Simulation summary

When the (211) twin boundary in θ-CuAl2 is calculated with r²SCAN (remark: may include another fault beside the boundary), the shortest Al-Al distance is 2.63 Å, the shortest Al-Cu distance is 2.45 Å and the shortest Cu-Cu distance is 2.38 Å. When Al (Fm-3m) (under a constant hydrostatic pressure of 8 GPa, in shear on (111) along [11-2], other stresses relaxed, stress and strain counted from the hydrostatic state) is calculated with r²SCAN (remark: past the first instability in r2SCAN), the shortest Al-Al distance (among the unstrained crystal's neighbours, at the highest stress) is 2.71 Å and the longest Al-Al distance (among the unstrained crystal's neighbours, at the highest stress) is 3.02 Å.